DFT results

| Crystal | Symmetry | System | Method | Median MFP of heat-carrying phonons [nm] | Median v<sub>g</sub> (heat carriers) [km/s] | Median τ of heat-carrying phonons [ps] |
|---|---|---|---|---|---|---|
| SrGa<sub>2</sub>SnO<sub>6</sub> (strontium gallium tin oxide) | R-3 | calculated at 600 K | DFT-r2SCAN | 18 | 3.6 | 4.7 |